DFT results

hydroxyl-terminated α-Al2O3(0001) at a bridging OH coverage of 15.3 nm⁻², C atom (in C6H6N; bonded to N and 2 C) of the adsorbed product of the step OH* + aniline → NHPh* + H2O, surface coverage 0.73 nm⁻² / HSE06 ΔSCF on r2SCAN+rVV10 geometries (remark: not checked against measurements; the product may have lower forms) / ΔEB(C 1s) relative to C bound to N and 2 C in aniline(g) -1.69 eV
bare Cu(100), C atom (in C3H9Si; bonded to 3 H and Si; one of 3 alike) of the adsorbed product of the step SiMe3(NMe2) → SiMe3* + NMe2*, coverage 0.99 per nm² / r2SCAN ΔSCF on r2SCAN+rVV10 geometries (remark: not checked against measurements; the product may have lower forms) / C 1s core-level shift vs. C bound to 3 H and Si in gas-phase DMATMS after adding the work function of the adsorbate-free surface -1.34 eV / initial-state component of the C 1s chemical shift with respect to C with one Si and 3 H neighbours in N,N-dimethyltrimethylsilylamine vapour, after addition of the pre-adsorption surface work function 0.95 eV / final-state contribution to the C 1s core-level shift relative to C bonded to 3 H and Si in gas-phase SiMe3(NMe2) (work function of the adsorbate-free surface added) -2.29 eV
Si(100)-(2×1):H,OH with one of each on every dimer and all OH along the same edge of the row, C atom (in C11H24N3Zr; bonded to 3 H and N; C-N 1.45 Å; one of 2 alike) of reacted ZrCp(NMe2)3 (turned into C11H24N3Zr (with H from the slab, on O)), surface coverage 0.85 nm⁻² / HSE06 ΔSCF on r2SCAN+rVV10 geometries (remark: not checked against measurements; other products may be lower) / C 1s CLS w.r.t. C coordinated to 3 H and 1 N in the free CpZr(NMe2)3 molecule -1.60 eV
bare W(110), C atom (bonded to H and 2 C, and to 2 W of the surface; one of 2 alike) of intact adsorbed aniline, coverage 0.88 per nm² / RPBE ΔSCF on r2SCAN+rVV10 geometries (remark: not checked against measurements) / work-function-corrected C 1s binding-energy shift (φ of the adsorbate-free surface added) relative to C bonded to H and 2 C in the free aniline molecule, with bonds of 1.39 and 1.39 Å to heavy atoms -0.69 eV
pristine ruthenium (0001) substrate, C atom (bonded to 3 C and Pt) of intact adsorbed Pt(MeCp)Me3, surface coverage 0.99 nm⁻² / PBEsol ΔSCF on r2SCAN+rVV10 geometries (remark: not checked against measurements; partly dissociated, with a bond stretched by over 18%; at best metastable, as a reacted form is lower) / core-level C 1s binding-energy shift (relative to C bonded to 3 C and Pt in gaseous Pt(MeCp)Me3, after adding the adsorbate-free surface's work function) -0.91 eV
am-SiO2 with a surface OH concentration of 4.1 per nm², C atom (in C7H9O2Si; bonded to 3 H and O) of the adsorbed product of the step O-SiPh(OMe)2* + H2O → O-SiPh(OH)(OMe)* + MeOH (earlier: SiPh(OMe)3 binds at O-H and loses OMe as MeOH), surface coverage 0.69 nm⁻² / PBEsol ΔSCF on r2SCAN+rVV10 geometries (remark: not checked against measurements; one small patch, and a learned potential made the glass; the surface is metastable, as it has a lower form; the product may have lower forms) / core-level C 1s binding-energy shift (relative to C bonded to 3 H and O in gaseous SiPh(OMe)3) 0.22 eV
4H-SiC (P63mc), C on Si's site next to N on C's site, 4H polytype, charge +1, on the Si site with 4 C at 1.88 to 1.89 Å and the C site with 4 Si at 1.88 to 1.90 Å, atom: C with 3 C at 1.53 Å, part of the defect / PBEsol ΔSCF on r2SCAN geometries (remark: such values missed their lab check; less sure, as charge may have moved towards the hole) / C 1s binding energy minus its site-averaged value in the defect-free lattice 3.47 eV
bare Co(0001), C atom (in C6H5S; bonded to H and 2 C, and to Co of the surface; C-C 1.43 to 1.44 Å, C-surface Co 2.32 Å; one of 2 alike) of reacted PhSH (split into C6H5S (on Co) and H (on Co)), coverage 1.19 per nm² / r2SCAN ΔSCF on r2SCAN+rVV10 geometries (remark: not checked against measurements; other products may be lower) / core-level C 1s binding-energy shift (relative to C bonded to H and 2 C in gaseous PhSH, 1.39 and 1.40 Å from its heavy neighbours, after adding the adsorbate-free surface's work function) -0.60 eV / initial-state part of the C 1s shift (relative to C bonded to H and 2 C in gaseous PhSH, 1.39 and 1.40 Å from its heavy neighbours, after adding the adsorbate-free surface's work function) 2.16 eV / final-state (screening) part of the C 1s shift (relative to C bonded to H and 2 C in gaseous PhSH, 1.39 and 1.40 Å from its heavy neighbours, after adding the adsorbate-free surface's work function) -2.76 eV